crystal  symmetry  theory  result
TaCo2Cu  I4/mmm  DFT-r2SCAN  AFM–PM transition temperature TN 721 K; magnetic ordering temperature in the mean-field approximation 842 K; paramagnetic Curie temperature θp -437 K; total magnon bandwidth W_mag 575 meV; maximum magnon velocity v_max 150 km/s
Sc7Zr2  P-31m  DFT-r2SCAN  Im ε_inter at ħω = 3 eV 10; Im ε_inter at ħω = 5 eV 4.0
Ba2NbO4  Pnma  DFT-r2SCAN  mean Ba Bader volume 24.5 Å³; mean Nb Bader volume 16.4 Å³; mean O Bader volume 15.8 Å³
RhIBr2  C2/m  r2SCAN+rVV10  EFG Vzz (Rh) 1.42 ×10²¹ V/m²; asymmetry parameter of the electric field gradient at Rh 0.11; EFG Vzz (I) -70.1 ×10²¹ V/m²; asymmetry parameter of the electric field gradient at I 0.19; magnitude of the I quadrupole coupling constant 1166 MHz; highest ν_NQR(I) 347 MHz